crystal  symmetry  system  method  remark  result
α-germanium  -  Al–Al defect pair (Al(Ge)–Al(Ge)), total spin moment of 1 μB in the -1 charge state and 0 μB in the -2 charge state  DD-r2SCAN + one-dimensional multiphonon theory with HSE06 coupling  the pair isn't bound at some charges; the carrier changes its orbital on the way; such values missed their lab check badly, and real capture can be far faster  direct non-radiative multiphonon capture cross-section for electrons at 300 K, defect initially in charge state -1 7.7e-18 cm²
a Si vacancy with added 3 H near the interface of Si3N4 on Si(001)  -  3.8 Å into the Si from interface 1  HSE06  one site in one model; the defect moves or rebonds away from this site; includes a wider rearrangement of the stack; not checked against measurements  E_b(3 H), free-atom reference, positive if bound, E_F at E_C(Si) 8.40 eV
amorphous In-Ga oxide (In:Ga = 2:1)  -  O atom (neighbours Ga at 1.88 Å (which has 5 O), In at 2.03 Å (4 O), In at 2.28 Å (6 O), In at 2.31 Å (6 O); 3.87 Å from the defect) at an O vacancy (charge +2; the missing O was bonded to 2 In and 1 Ga; nearest metals Ga at 2.0 Å, In at 2.0 Å, In at 2.5 Å, In at 3.4 Å and In at 3.4 Å)  LAK ΔSCF on r2SCAN geometries  not checked against measurements; a learned potential made the glass; without the cell's charged background, about 0.2 eV higher per unit of positive charge  O 1s core-level shift (CLS) from the mean O binding energy in the pristine film 0.55 eV
cobalt  No. 194  step along the [1-210] direction, of the type produced by an offcut toward (10-10), on the (10-11)-oriented surface, one-layer step derived from non-reconstructed vicinal (30-32), 12.5 Å terraces capped by a narrowly spaced plane pair, second most energetically favorable edge termination at the PBEsol level, its lowest-coordination site being Co with 6 nearest neighbors  PBEsol  -  drop in ledge energy per repeat length on geometry optimization 93 meV; total coordination deficit per step period relative to the terraces (r_cut = 2.92 Å) 2.56; step-edge repeat length 2.45 Å; h_step 1.87 Å
molybdenum  No. 229  cleavage along a (100) plane decorated with H interstitials, 5.03 H atoms/nm² (1 per 2 primitive surface cells), charge-neutral supercell, cleaved between atomic layers 1.58 Å apart  RPBE on rescaled r2SCAN geometries  may be of another magnetic state  change in relaxed work of separation per H atom (bulk-to-surface segregation energy, negative if embrittling) -1.36 eV; relative change in relaxed work of separation with respect to the pure crystal -18.2 %
free-standing HfO₂ slab (parent phase: cubic Fm-3m, orientation: (100), cation layers: 6)  -  surface loading of 1 H₂O for every 25 Å² of each face  r2SCAN+rVV10  not checked against measurements; the film left that phase as it relaxed, and what it became depends on the search  avg. bond length (cation layer no. 1 from the surface, top/bottom avg.) 2.102 Å; avg. bond length (cation layer no. 2 from the surface, top/bottom avg.) 2.127 Å; avg. bond length (cation layer no. 3 from the surface, top/bottom avg.) 2.131 Å
CH₃CHNCH₃* dissociating to CH₃CNCH₃* + H* on Al/Cu-terminated η2-CuAl(001) (b < c < a)  -  -  RPBE//rev-vdW-DF2  not checked against measurements  reaction energy with each species adsorbed separately -0.02 eV
Pt(PF3)2 adsorbed on Si-terminated PtSi(011) (axes b < a < c) precovered with 10.1 Si per nm²  -  1.58 nm² cell  rev-vdW-DF2  this method missed its lab check on clean surfaces  E_f (vs. Pt(s), HF(g), PH₃(g), H₂(g)) -5.50 eV; ΔE_ads relative to the clean surface (positive = weaker adsorption) -0.24 eV